DFT results

According to rev-vdW-DF2, carbon diselenide (CSe2) (space group #205) has a frequency of the lowest Γ-point optical mode (negative values denote imaginary frequencies) of 23.55 1/cm.

At the SCAN level, Au1 Ba2 Bi1 (space group #225) (lattice fixed to that of Ba2AuSb) shows a theoretical energy band gap of 0.56 eV.